Calculated properties

At the DFT-HSE06 level, a neutral Sn vacancy (site 6 of 6) in Sn6Ge5Si (space group P3m1) (36-atom cell) shows an average DOS within approximately ±0.4 eV of the Fermi level of 0.170 states/eV per atom. According to BEEF-vdW, a neutral Zn interstitial in LaCo2Zn5 (space group Immm) (32-atom cell) has an average DOS within approximately ±0.4 eV of the Fermi level of 0.658 states/eV per atom. According to DFT-PBEsol, a Ge_Pd^× center in PdNiGe (space group P4/nmm, No. 129) (24-atom cell) has an average DOS within approximately ±0.4 eV of the Fermi level of 0.366 states/eV per atom. At the r2SCAN+rVV10+SOC level, Ni2Cu4Al9 (space group P-3m1) shows an average DOS within approximately ±0.4 eV of the Fermi level of 0.212 states/eV per atom.